Calculated properties

We ran r²SCAN on the (01$\bar{1}$2) surface of Sr$_{3}$Ag$_{2}$ in R$\bar{3}$, #148 (terminated by half a plane of Sr over Sr and Ag) and found that its γ$_{surf}$ is 0.61 J/m².